## Ag8B3C in Pm-3m
HISS results
remark: doubtful: it includes the strain energy of another functional's geometry
energy of mixing from Ag2B and Ag2C in the Fm-3m structure: -6.841 meV/atom

## Ag8BC3 in Pm-3m
r2SCAN+rVV10 results
remark: doubtful: it includes the strain energy of another functional's geometry
energy of mixing from Ag2B and Ag2C in the Fm-3m structure: -1.433 meV/atom